DFT results

Compound	Space group	Method	Result
BaF8PbZn2	I-4	r2SCAN meta-GGA	electron mass (in the ab plane) 0.76 m_e; electron mass (along c) 0.95 m_e
H3I3N2	P21/m	r²SCAN+rVV10	electron mass (along b) 0.42 m_e; electron mass (at 22° from the normal to the bc plane) 0.75 m_e; electron mass (at 15° from [10−1]) 1.2 m_e